| formula | symmetry | case | theory | remark | result |
|---|---|---|---|---|---|
| orthorhombic LiAgInCl$_{3}$ | Imm2 | - | MACE-MPA-0 (machine-learned potential) | doubtful: the cell and its end members may not have kept one structure | Li$_{2}$InCl$_{3}$–Ag$_{2}$InCl$_{3}$ mixing energy (Immm endmembers as reference) 4.735 meV/atom |
| tetragonal Hf$_{2}$RhAu$_{3}$ | P4mm | -0.5% uniaxial strain along [110] | TM | - | volume per atom 17.4 Å3/atom |
| trigonal HfSnS$_{2}$Te$_{2}$ | P3m1 | +3% uniaxial strain along [11-20] | r2SCAN+D3(BJ) | - | volume per atom 27.7 Å3/atom |
| RbSrH2F | P4/mmm | - | WC | - | lowest Γ-point phonon frequency excluding acoustic modes (imaginary reported as negative) -88.56 cm^-1 |
| ordered In0.25Ga0.25Al0.5N | I-4 | biaxially strained by +3% in the (001) plane, cell otherwise fixed | vdW-DF-cx | - | calculated E$_{g}$ (direct) 1.834 eV |
| cubic Y$_{6}$SnSiC$_{2}$ | Fm$\bar{3}$m | - | PET-MAD-S 1.6 (machine-learned potential) | - | volume per atom 22.7 Å3/atom |
| tetragonal TiVGe | I4/mmm | +1% uniaxial strain along [100] | r2SCAN meta-GGA | without LO-TO splitting | highest phonon wavenumber at q = 0 (without LO–TO splitting) 322 cm^-1 |
| orthorhombic HfZrSi | Ima2 | - | r2SCAN meta-GGA | - | heat of formation -0.81 eV per atom |
| monoclinic TiSe$_{2}$ | P2$_{1}$/c | - | r2SCAN meta-GGA | - | maximum zone-centre phonon frequency ω$_{max}$ of the modelled cell 282.2 cm^-1 |
| tetragonal Ta$_{8}$Hg | I4/mmm | - | DFT-LDA | - | density of states within about 0.2 eV of the Fermi energy 0.850 states/eV per atom |
| monoclinic Hf$_{3}$TaPd$_{2}$Si$_{4}$ | Cm | - | r2SCAN meta-GGA | - | crystal density 10.76 g/cc; mean nearest-neighbour distance 2.511 Å; cell length a 8.808 Å; b lattice parameter 5.325 Å; unit-cell edge length c 7.597 Å; angle β between the conventional lattice vectors a and c 115.6 deg |
| hexagonal Zr$_{3}$Ti$_{3}$Ge$_{2}$As | P$\bar{6}$2m | - | GGA-PBEsol | - | stiffness matrix element C33 206.5 GPa; stiffness matrix element C44 103.4 GPa; Voigt-Reuss-Hill Poisson ratio ν$_{VRH}$ 0.252; polycrystalline P-wave velocity 6.226 km s⁻¹; v$_{t}$ (polycrystal) 3.583 km s⁻¹; elastic-constant Debye temperature T$_{D}$ 456.5 K |
| ScAgS2 | P-421m | - | PET-MAD-S 1.6 (machine-learned potential) | - | Hill-averaged shear modulus G$_{H}$ 36.21 GPa; Young's modulus (Voigt–Reuss–Hill average) 92.81 GPa; stiffness matrix element C11 113.9 GPa; stiffness matrix element C12 47.39 GPa; stiffness matrix element C13 50.01 GPa; stiffness matrix element C33 114.2 GPa |
| Nb5Ga | P2/m | +1.5% uniaxial strain along [100] | optB88-vdW | - | volume per atom 17.7 Å3/atom |
| Rh3Cd | P63/mmc | - | PET-MAD-S 1.6 (machine-learned potential) | - | Hill-averaged shear modulus G$_{H}$ 21.94 GPa; Young's modulus (Voigt–Reuss–Hill average) 63.29 GPa; stiffness matrix element C11 202.9 GPa; stiffness matrix element C12 197.3 GPa; stiffness matrix element C13 130.1 GPa; stiffness matrix element C33 332.8 GPa |
| tetragonal Hg$_{2}$Mg$_{2}$Se$_{3}$Te | P$\bar{4}$m2 | - | PET-OMat-S (machine-learned potential) | - | Hill-averaged shear modulus G$_{H}$ 13.46 GPa; Young's modulus (Voigt–Reuss–Hill average) 36.37 GPa; stiffness matrix element C11 65.50 GPa; stiffness matrix element C12 24.42 GPa; stiffness matrix element C13 34.82 GPa; stiffness matrix element C33 48.24 GPa |
| tetragonal Sr$_{2}$CaAlN$_{3}$ | P4/mmm | - | SevenNet-l3i5 (machine-learned potential) | - | lowest Γ-point phonon frequency excluding acoustic modes (imaginary reported as negative) 77.31 cm^-1 |
| VMo3N4 | P-6m2 | +2.4% shear strain between [0001] and [1-100] | DFT-LDA | - | density of states within about 0.2 eV of the Fermi energy 0.374 states/eV per atom |
| rhombohedral MgCN$_{2}$ | R$\bar{3}$m | +2.25% shear strain between [11-20] and [1-100] | DFT-LDA | - | calculated energy band gap 3.61 eV |
| rhombohedral ZnSiS$_{3}$ | R$\bar{3}$ | - | PET-OMat-S+D3(BJ) (machine-learned potential) | without LO-TO splitting | highest phonon wavenumber at q = 0 (without LO–TO splitting) 473 cm^-1 |
| orthorhombic LaTaO$_{4}$ | - | +2% uniaxial strain along [010] | HSE06 hybrid DFT | - | calculated E$_{g}$ (direct) 5.137 eV |
| trigonal Y$_{3}$GaAl$_{2}$N$_{6}$ | P3m1 | - | GGA-PBEsol | - | stiffness matrix element C33 218.8 GPa; stiffness matrix element C44 28.71 GPa; Voigt-Reuss-Hill Poisson ratio ν$_{VRH}$ 0.364; polycrystalline P-wave velocity 6.453 km s⁻¹; v$_{t}$ (polycrystal) 2.986 km s⁻¹; elastic-constant Debye temperature T$_{D}$ 413.2 K |
| hexagonal MgY$_{2}$N | P6$_{3}$/mmc | - | HSEsol | - | density of states within about 0.2 eV of the Fermi energy 0.861 states/eV per atom |
| Zn4CdS2Te3 | Cm | - | HSE06 hybrid DFT | - | calculated energy band gap 1.68 eV |
| GaAl4P2N3 | C2 | - | GGA-PBEsol | - | B$_{0}$ 137 GPa |
| cubic MnRu$_{2}$Bi | Fm$\bar{3}$m | on the lattice of MnRu2Sb | HISS | - | calculated energy band gap 0.00 eV |
| hcp Cd | - | at 3 GPa | PET-OMat-S (machine-learned potential) | doubtful: it relaxed to a cell whose proportions differ from the given one's by over 8% | lowest Γ-point phonon frequency excluding acoustic modes (imaginary reported as negative) 68.84 cm^-1 |
| Mg5Ag | R32 | - | r2SCAN meta-GGA | - | phonon-limited basal-plane resistivity at 300 K 5.973 μΩ·cm; phonon-limited resistivity along the c axis at 300 K 4.702 μΩ·cm; electron-phonon coupling strength λ 0.211; mean free path of electrons at 300 K 27.38 nm |
| monoclinic Li$_{2}$CdGeSe$_{2}$Te$_{2}$ | C2 | - | TPSS | - | volume per atom 28.2 Å3/atom |
| chalcopyrite ZnSnP$_{2}$ | I$\bar{4}$2d | - | r2SCAN meta-GGA | without LO-TO splitting | highest phonon wavenumber at q = 0 (without LO–TO splitting) 356 cm^-1 |
| trigonal Ge$_{2}$In$_{2}$STe$_{4}$ | P$\bar{3}$m1 | - | rev-vdW-DF2 | - | density of states within about 0.2 eV of the Fermi energy 0.257 states/eV per atom |
| tetragonal VGeSb | I4mm | - | PET-OMAD-S (machine-learned potential) | - | volume per atom 16.8 Å3/atom |